| Formula | Space group | System | Functional | Remark | Result |
|---|---|---|---|---|---|
| Y3PtIn3Sn2 | P-62m, #189 | neutral Sn-site vacancy, Sn-rich chemical potentials | DFT-r2SCAN | - | unrelaxed E_form 1.63 eV |
| Mn3Ir | Pmmn | - | DFT-r2SCAN | - | hyperbolic spectral bandwidth Δ(ħω) 0.00 eV |
| Hf4Fe2Al5 | P2/m, #10 | - | r²SCAN + SOC | - | magnetocrystalline anisotropy K 0.68 MJ/m³; magnetic anisotropy energy (MAE) 0.41 meV per magnetic atom |
| Sr5PdAu2 | I4/mcm, #140 | - | DFT-r2SCAN | - | magnitude of e²qQ/h at the Au site 172 MHz; maximum gold nuclear quadrupole resonance (NQR) frequency 87.4 MHz |
| Mg2Rh5PtB2 | P4/mbm | - | DFT-r2SCAN | - | zz component of the Pt electric-field-gradient tensor in its principal axis system 12.5 ×10²¹ V/m²; Pt quadrupolar asymmetry parameter η_Q 0.00 |
| SmAuBi2 | P4/nmm | 197Au Mössbauer spectrum | r²SCAN+rVV10 | - | quadrupole splitting (QS) at the Au site -0.38 mm/s; zz component of the Au electric-field-gradient tensor in its principal axis system -3.59 ×10²¹ V/m²; Au quadrupolar asymmetry parameter η_Q 0.00 |
| CaBi2O4 | C2/m | interstitial O | r²SCAN with HSE06 band edges | - | luminescence band width at 300 K for capture of an electron by the defect with charge 0 0.51 eV |
| CdS | P63mc | electrons | r²SCAN + SOC | - | largest ratio of power factor to scattering time at 900 K 7.9 ×10¹⁰ W/(m K² s) |
| La3AuN | Pnma, #62 | Mössbauer hyperfine parameters of 197Au | r²SCAN+rVV10 | - | quadrupole splitting (QS) at the Au site 0.81 mm/s; zz component of the Au electric-field-gradient tensor in its principal axis system 7.61 ×10²¹ V/m²; Au quadrupolar asymmetry parameter η_Q 0.13 |
| Ba2PdF6 | Cmce, #64 | - | r²SCAN + SOC | The holes are so heavy that they may hop rather than move in bands, which the calculation assumes | intrinsic S_bb(900 K) -14 μV/K; Seebeck tensor component S_cc at 900 K without doping -95 μV/K |
| Sr6Ga2Sn | Immm, #71 | - | DFT-r2SCAN | - | ρλ product along the least favorable axis 120 ×10⁻¹⁶ Ω m² |
| monoclinic ZrO2 | - | complex of a Cl-on-O substitution and a Sr-on-Zr substitution | DFT-HSE06 | Cl_O–Sr_Zr(+1) is lower with its parts further apart | metastable (0/+1) defect level above the top of the valence band 1.35 eV; metastable (0/+1) defect level below the bottom of the conduction band 3.94 eV |
| Hf2Fe2CoIrAl2 | P-4m2, #115 | - | DFT-r2SCAN | - | zz component of the Ir electric-field-gradient tensor in its principal axis system 1.85 ×10²¹ V/m²; Ir quadrupolar asymmetry parameter η_Q 0.00; magnitude of e²qQ/h at the Ir site 36.5 MHz; maximum iridium nuclear quadrupole resonance (NQR) frequency 18.2 MHz |
| Ba6Ag5Au | Cmmm, #65 | - | DFT-r2SCAN | - | zz component of the Au electric-field-gradient tensor in its principal axis system 1.21 ×10²¹ V/m²; Au quadrupolar asymmetry parameter η_Q 0.66; magnitude of e²qQ/h at the Au site 16.0 MHz; maximum gold nuclear quadrupole resonance (NQR) frequency 8.57 MHz |
| SrPdAuAl2 | P4/nmm, #129 | - | DFT-r2SCAN | - | zz component of the Au electric-field-gradient tensor in its principal axis system 7.38 ×10²¹ V/m²; Au quadrupolar asymmetry parameter η_Q 0.00; magnitude of e²qQ/h at the Au site 97.6 MHz; maximum gold nuclear quadrupole resonance (NQR) frequency 48.8 MHz |
| CuInSeS | R3m | - | DFT-r2SCAN | - | S c-axis RMS displacement at 298 K 0.109 Å; √⟨u_⊥c²⟩ of S at 298 K 0.105 Å |
| kyanite (Al2SiO5) | - | - | DFT-r2SCAN | - | hole polaron effective mass 9.7 m_e |
| V12IrGe3 | Pmmm | - | DFT-r2SCAN | - | zz component of the Ir electric-field-gradient tensor in its principal axis system 3.27 ×10²¹ V/m²; Ir quadrupolar asymmetry parameter η_Q 1; magnitude of e²qQ/h at the Ir site 64.6 MHz; maximum iridium nuclear quadrupole resonance (NQR) frequency 37.2 MHz |
| ZnInGaSe2S2 | C2, #5 | - | DFT-r2SCAN | - | S a-axis RMS displacement at 298 K 0.098 Å; rms displacement of S along the b axis at 298 K 0.105 Å; S c-axis RMS displacement at 298 K 0.105 Å |
| Ba2SrTe3 | P-3m1, #164 | - | r²SCAN + SOC | - | Seebeck tensor component S_cc at 900 K without doping -314 μV/K |
| In2Se5 | Cc, #9 | - | HSE06 + SOC | - | undoped Seebeck coefficient along the best-conducting direction at 900 K -979 μV/K; 900 K undoped thermopower along the axis of second-highest σ -446 μV/K; intrinsic Seebeck coefficient along the least conductive principal axis at 900 K -750 μV/K |
| I4mm BaSrTi2O6(100) [perovskite (110)] on Cc BiScO3(010) | - | - | r²SCAN+rVV10 with HSE06 band edges | - | E_v(BaSrTi2O6) - E_v(BiScO3) -0.25 eV; E_c(BaSrTi2O6) - E_c(BiScO3) -0.46 eV |
| Cu3NbS4(110)/YCrO3(001) interface | - | - | r²SCAN+rVV10 | - | work per unit area to separate the interface into two free surfaces 1.15 J m-2; interface dipole 2.19 eV |
| amorphous Sc0.7Ta0.3O1.8 on Si | - | - | r²SCAN with hybrid band edges | a learned potential made the glass; this method failed its lab check | E_c(Sc0.7Ta0.3O1.8) - E_c(Si) 1.143 eV |
| Mn2Ir | Pnma | 193Ir Mössbauer spectrum | DFT-r2SCAN | - | quadrupole splitting (QS) at the Ir site 1.13 mm/s; zz component of the Ir electric-field-gradient tensor in its principal axis system 7.30 ×10²¹ V/m²; Ir quadrupolar asymmetry parameter η_Q 0.21 |
| Sr2P6O17 | P21, #4 | Gd-on-Sr substitution, 2a site at (0.19, 0, 0.38) | r²SCAN with HSE06 band edges | 4f levels left out | (-1/+1) defect level above the top of the valence band 4.96 eV; (-1/+1) defect level below the bottom of the conduction band 2.53 eV |
| LaCoIr | C2/m, #12 | - | DFT-r2SCAN | - | La quadrupolar asymmetry parameter η_Q 0.21 |
| Sr2Ca3Mg2 | Cmmm, #65 | - | DFT-r2SCAN | - | magnetic moment 0.00 μB per atom |
| FePt2Cu3 | Fddd, #70 | - | r²SCAN + SOC | - | magnetocrystalline anisotropy K 0.82 MJ/m³; magnetic anisotropy energy (MAE) 0.40 meV per magnetic atom; anisotropy field 3.9 T; hardness parameter κ 1.94; upper limit of the energy product 55 kJ/m³ |
| ZrCrAl5 | P4/mmm | - | r²SCAN + SOC | - | zirconium orbital moment m_orb for S ∥ c -0.002 Bohr magnetons; chromium orbital moment m_orb for S ∥ c -0.005 Bohr magnetons; local orbital moment on Zr for spin quantisation along the a axis -0.001 Bohr magnetons; local orbital moment on Cr for spin quantisation along the a axis 0.001 Bohr magnetons |
| YCuS2(100)/GaSb(100) interface | - | - | r²SCAN+rVV10 | - | work per unit area to separate the interface into two free surfaces 0.61 J m-2 |
| C12H11Br2HgN9O | P-1, #2 | - | r²SCAN+rVV10 | - | zz component of the Hg electric-field-gradient tensor in its principal axis system -36.9 ×10²¹ V/m²; Hg quadrupolar asymmetry parameter η_Q 0.14; magnitude of e²qQ/h at the Hg site 345 MHz; maximum mercury nuclear quadrupole resonance (NQR) frequency 173 MHz |